DFT results

Mo4W5 [I4/mmm], (101) facet, 11.9 Å slab by PBEsol → work function 4.08 eV